Computed values

| compound | space group | functional | result |
|---|---|---|---|
| NaLaSeS | R3m | r2SCAN+rVV10 | average Bader volume of Na 9.8 Å3; average Bader volume of La 21.5 Å3; average Bader volume of Se 39.3 Å3; average Bader volume of S 35.6 Å3 |
| NbWMo | C2/m | r2SCAN | ρλ figure of merit along the worst transport axis 8.60 ×10⁻¹⁶ Ω m² |